1. wet-etch step in which HF in water breaks the Ge-O bond of the GeO₂ cluster model GeCl(OH)₂-OGeH₃, 3 further explicit waters, etchant at 1 mol/L, associative path: ωB97M-V/SMD//B3LYP-D4 (remark: this method missed its lab check) gas-phase electronic contribution to the activation free energy at 25 °C -33.1 kJ mol⁻¹, contribution of implicit solvation to the free energy of activation at 25 °C 7.3 kJ mol⁻¹, ZPE contribution to ΔG‡ at 25 °C 4.3 kJ mol⁻¹, thermal enthalpy component of the free energy barrier at 25 °C -1.9 kJ mol⁻¹, −TΔ‡S (25 °C) 55.9 kJ mol⁻¹
2. aqueous cleavage of the Si-O bond of SiF3-OPO(OH)2 (a cluster model of phosphosilicate glass) by water (helped by H3PO4), 3 further explicit waters, etchant at 1 mol/L, associative path: ωB97M-V/SMD//B3LYP-D4 (remark: this method missed its lab check) gas-phase electronic contribution to the activation free energy at 25 °C 28.8 kJ mol⁻¹, contribution of implicit solvation to the free energy of activation at 25 °C -8.3 kJ mol⁻¹, ZPE contribution to ΔG‡ at 25 °C 1.8 kJ mol⁻¹, thermal enthalpy component of the free energy barrier at 25 °C -2.1 kJ mol⁻¹, −TΔ‡S (25 °C) 4.2 kJ mol⁻¹
3. aqueous cleavage of the Sn-O bond of Sn(OH)3-OIn(OH)2(H2O) (a cluster model of an oxide of In, Ga, Zn or Sn, such as IGZO or ITO) by OH⁻, 3 further explicit waters, etchant at 1 mol/L, hydrolysis: ωB97M-V/SMD//B3LYP-D4 (remark: this method missed its lab check; the metal has fewer neighbors than in many solids, so may react far more easily than its film; the metal may hold too few waters; ωB97M-V's barriers on metals are below measured ones; forms with a further bridge, which can be much lower, were left out) gas-phase electronic contribution to the activation free energy at 25 °C 88.4 kJ mol⁻¹, contribution of implicit solvation to the free energy of activation at 25 °C -43.0 kJ mol⁻¹, ZPE contribution to ΔG‡ at 25 °C -3.4 kJ mol⁻¹, thermal enthalpy component of the free energy barrier at 25 °C 0.7 kJ mol⁻¹, −TΔ‡S (25 °C) -2.7 kJ mol⁻¹
4. reaction of the HF₂⁻ anion with Si(OH)F₂–OSiH₃ (model compound for SiO₂) that cleaves the Si–O linkage in water, 1 further explicit water, etchant at 1 mol/L, associative path: ωB97M-V/SMD//B3LYP-D4 (remark: this method missed its lab check; with so few waters the separated reactants lie too high, so the etchant seems too reactive) gas-phase electronic contribution to the activation free energy at 25 °C -5.2 kJ mol⁻¹, contribution of implicit solvation to the free energy of activation at 25 °C 44.9 kJ mol⁻¹, ZPE contribution to ΔG‡ at 25 °C -1.2 kJ mol⁻¹, thermal enthalpy component of the free energy barrier at 25 °C -1.9 kJ mol⁻¹, −TΔ‡S (25 °C) 3.1 kJ mol⁻¹